compound & symmetry & system & theory & remark & result \\
\hline
monoclinic BaSe$_{2}$ & C2/m, No. 12 & - & r²SCAN+rVV10 shifted to the HSE06 gap & - & direct absorption at 589 nm 19 per μm \\
orthorhombic In$_{4}$Se$_{3}$(010)/orthorhombic LaAsTe(001) stack & - & - & r²SCAN+rVV10 with HSE06 band edges & this method missed its lab check & valence offset (film less substrate) 0.02 eV \\
triclinic Fe$_{2}$Ni$_{7}$Zn$_{2}$ & P-1, No. 2 & - & r²SCAN + SOC & - & magnetic anisotropy constant 0.24 MJ/m³; magnetic anisotropy energy 0.021 meV per magnetic atom; magnetic anisotropy field 0.67 T; magnetic hardness parameter 0.61; bound on the energy product 165 kJ/m³ \\
scheelite-type BaWO$_{4}$ & - & Cl$_{O}$ center, at the chemical potential limit most favorable to the defect & r²SCAN with HSE06 band edges & - & formation energy with Fermi level in mid gap 1.14 eV \\